Calculations on a surface C atom (bonded to 3 H, and to Cl of the adsorbate; 1.5 Å above the adsorbate-free surface's top heavy atom) beside reacted Cl2 (split into CH3Cl (with CH3 from the slab, with no bond to the surface) and Cl (on Si)) on α-cristobalite SiO2(101) with 4.9 Si-CH3 per nm² (coverage 0.61 per nm²) with r²SCAN+rVV10 (remark: other products may be lower) yield a d(C–H) of 1.09 Å and a surface–adsorbate C–Cl bond length of 1.79 Å.
With r²SCAN+rVV10, we obtain for a C atom (in C8H10O2Ru; bonded to 2 H, C and Ru; one of 2 alike) of reacted tricarbonyl(2,3-dimethylbutadiene)ruthenium (split into C8H10O2Ru (on Mo and O) and CO (on Mo)) on O-covered Mo(110) (0.50 ML, threefold sites, 2×1) (adsorbed at an areal density of 0.89/nm²) (remark: other products may be lower) a d(C–H) of 1.08 Å, a bonded C–C distance of 1.39 Å, a d(C–Ru) of 2.39 Å and a z − z(top heavy atom of the adsorbate-free surface) of 3.1 Å.
With r²SCAN+rVV10, we obtain for a C atom (bonded to H and 2 N; C-N 1.33 Å) of intact adsorbed 1,2,4-triazole on hydroxylated m-HfO₂(1̄11) with terminal and bridging OH coverages of 2.3 and 2.3 nm⁻² (adsorbed at an areal density of 0.76/nm²) a d(C–H) of 1.08 Å and a z − z(top heavy atom of the adsorbate-free surface) of 2.3 Å.
Calculations on a C atom (in C2H5O2; bonded to 3 H and C) of reacted acetic acid (turned into C2H5O2 (with H from the slab, on Si)) on Si(111) surface with each outermost Si atom capped by one H atom (adsorbed at an areal density of 0.87/nm²) with r²SCAN+rVV10 (remark: other products may be lower) yield a d(C–H) of 1.09 Å, a bonded C–C distance of 1.51 Å and a z − z(top heavy atom of the adsorbate-free surface) of 4.0 Å.
Calculations on a C atom (in C2H2; bonded to H and C, and to O of the surface) of reacted C2H2 (turned into C2H3O (with OH from the slab, on Al)) on amorphous Al₂O₃ with 7.2 OH groups/nm² (adsorbed at an areal density of 0.90/nm²) with r²SCAN+rVV10 (remark: one small patch, and a learned potential made the glass; the surface is metastable, as it has a lower form; other products may be lower) yield a d(C–H) of 1.09 Å, a bonded C–C distance of 1.33 Å, an adsorbate–substrate bond distance d(C–O) of 1.38 Å and a z − z(top heavy atom of the adsorbate-free surface) of 0.0 Å.